Calculated properties

When the reaction Ru(CF3C(O)CC(CF3)O)(hfac)* → Ru(hfac)* + CF3C(O)CC(CF3)O* on Ru(0001) (hfac: hexafluoroacetylacetonate) is calculated with harmonic transition-state theory on rev-vdW-DF2 (remark: this method missed its lab check on barriers; the barrier may be too low, as DFT didn't follow the whole path; DFT didn't follow the whole path), the lg(k_fwd/s⁻¹) at 200 °C is 3.7, the lg(k_fwd/s⁻¹) at 300 °C is 5.5, the lg(k_fwd/s⁻¹) at 400 °C is 6.7 and the log10 of the site-normalized backward rate constant in s⁻¹ at unit coverages, 300 °C is 6.8.
We ran harmonic transition-state theory on r2SCAN+rVV10//rev-vdW-DF2 on the formation of cyclo[C(CHCH3)CHCHCHCH]* and OH* from adsorbed ethylcyclopentadienyl and O* on Mo(110) (remark: the same calculation in rev-vdW-DF2 missed its lab check on barriers) and found that its log10 of the forward rate constant in s⁻¹ at 200 °C, per site at unit coverages is 2.2, its log10 of the forward rate constant in s⁻¹ at 300 °C, per site at unit coverages is 4.1, its log10 of the forward rate constant in s⁻¹ at 400 °C, per site at unit coverages is 5.4 and its log10 of the site-normalized backward rate constant in s⁻¹ at unit coverages, 300 °C is 7.4.